Computed values

TiN(111) with a complete layer of O on the next layer's N sites and H on every third O, carrying the product of O-H* + MoOF₄ → O-MoOF₃* + HF, H2 adsorbed, A = 0.93 nm² per cell | r2SCAN+rVV10 | shortest distance from the molecule's H to the surface's H 2.03 Å | net Bader charge of the adsorbed molecule 0.01 e
OH/4H-SiC(0001) (one OH on every first-layer Si), tetrakis(ethylmethylamido)hafnium adsorbed, A = 1.80 nm² per cell | r2SCAN+rVV10 (remark: on the hexagonally stacked one of this polytype's two terraces) | shortest distance from the molecule's H to the surface's H 2.07 Å | net Bader charge of the adsorbed molecule 0.04 e